Simulation summary

According to r²SCAN + harmonic transition-state theory, an O monovacancy near the interface of Al₂O₃-capped, As-terminated In₀.₅Ga₀.₅As(001) (1.8 Å into the amorphous Al2O3 from interface 1, the upper As-terminated (001) face of In0.5Ga0.5As against Al2O3, total charge 0, reaction: the O vacancy + H2 → 2 H on its cations) (remark: one path at one site in one model; only H's modes are counted; no tunnelling; not checked against measurements) has a kH/kD for the reverse reaction at 125 °C of 1.6 and a kH/kD for the reverse reaction at 400 °C of 1.4.
At the r²SCAN + harmonic transition-state theory level, a germanium dangling bond with two Si back-bonds and one Ge back-bond near the SiO₂/Si₀.₅Ge₀.₅(001) interface, Si₀.₅Ge₀.₅ relaxed (0.5 Å into the Si0.5Ge0.5 from interface 2, total charge +1, reaction: Ge-H + H in a bond of the channel → bare Ge + H2) (remark: one path at one site in one model; only H's modes are counted; no tunnelling; the same calculation in HSE06 missed its lab check) shows a kH/kD for the reverse reaction at 125 °C of 3.8 and a kH/kD for the reverse reaction at 400 °C of 2.6.